Calculated properties

Cu2NbS6Ta in No. 26 by HSE06 hybrid DFT → calculated bandgap 1.09 eV